Simulation summary

Compound; Case; Method; Remark; Stable charge with the Fermi level at the VBM of amorphous InGaZnO4 [e]; Stable charge with the Fermi level at the CBM of amorphous InGaZnO4 [e]
interstitial O near the interface of amorphous SiO2 on amorphous InGaZnO4; 2.9 Å into the amorphous InGaZnO4 from interface 2, bonded to 2 O + 1 Zn at charge +2, bonded to 1 In + 1 Si + 2 Zn at charge -2; DFT-r2SCAN; "one site in one model; shallow levels aren't counted; includes a wider rearrangement of the stack; its depth differs with its charge"; 1; -2